{"formula": "monoclinic zirconium oxide", "case": "iridium incorporated on the zirconium sublattice, net spin 0 μB at charge -1 and 1 μB at charge -2", "xc": "HSE06 hybrid DFT", "remark": "a lower electronic state was found; one charge is never the lowest (negative U); one vibration describes it poorly; from an extrapolated curve; such barriers missed their lab check, and real ones can be far lower", "ΔEb for electron capture, q = -1 (classical, from potential energy curves along the configuration coordinate) [eV]": 0.50, "electron capture barrier from Marcus theory (initial charge state -1) [eV]": 0.27}
{"formula": "monoclinic hafnium dioxide", "case": "tungsten incorporated on the hafnium sublattice paired with an oxygen-site vacancy, on the O site with 3 Hf neighbours at a mean 2.08 Å, net spin 2 μB at charge +2 and 1 μB at charge +1, in a metastable form at charge +2 and +1", "xc": "HSE06 hybrid DFT", "remark": "such barriers missed their lab check, and real ones can be far lower", "ΔEb for electron capture, q = +2 (classical, from potential energy curves along the configuration coordinate) [eV]": 0.50, "electron capture barrier from Marcus theory (initial charge state +2) [eV]": 0.45}
{"formula": "α-Al2O3", "sg": "R-3c", "case": "C on O's site, net spin 0 μB at charge +4 and 1 μB at charge +3", "xc": "r2SCAN meta-GGA", "remark": "it has rearranged away from the named sites; the same atoms are lower as another defect; an unsure charge correction; such barriers missed their lab check, and real ones can be far lower", "classical barrier for hole capture at charge state +3 (configuration-coordinate diagram) [eV]": 0.16, "nonradiative hole capture barrier in the Marcus approximation, charge state +3 before capture [eV]": 0.17}
{"formula": "β-gallia", "case": "selenium incorporated on the oxygen sublattice, on the O site with 3 Ga neighbours at a mean 1.91 Å, net spin 0 μB at charge +2 and 1 μB at charge +1", "xc": "DD-r2SCAN", "remark": "a lower electronic state was found; one charge is never the lowest (negative U); one vibration describes it poorly; the host also self-traps holes; such barriers missed their lab check, and real ones can be far lower", "classical barrier for hole capture at charge state +1 (configuration-coordinate diagram) [eV]": 0.00, "nonradiative hole capture barrier in the Marcus approximation, charge state +1 before capture [eV]": 0.00}